Calculated properties

1. Mn3GeN in Pm-3m: r2SCAN meta-GGA interband ε2 (3 eV) 12, interband ε2 (5 eV) 7.5
2. Sc3Ti in P63/mmc: r2SCAN meta-GGA interband ε2 (3 eV) 11, interband ε2 (5 eV) 4.0